First-principles data

PtCu<sub>2</sub>(11-20) surface (P-3m1), 8.0 Å thin film
functional: r²SCAN
surface energy σ: 1.96 J m⁻²

Ru<sub>2</sub>PtNiAl<sub>4</sub>(110) surface (P4mm), 4.3 Å thin film
functional: HSE
calculated bandgap energy: 0.00 eV

MoCo<sub>2</sub>Pt(100) surface (I-4m2), 5.5 Å thin film
functional: GGA-PBEsol
density of states within about 0.2 eV of the Fermi energy: 1.500 states/eV per atom
electron spin polarization in an energy window around E<sub>F</sub>: -36.04 %
maximum local spin moment: 1.416 Bohr magnetons

TiTa<sub>2</sub>Ge<sub>2</sub> (P4/mbm)
functional: GGA-PBEsol
remark: without LO-TO splitting
ω<sub>max</sub>(Γ): 331 cm^-1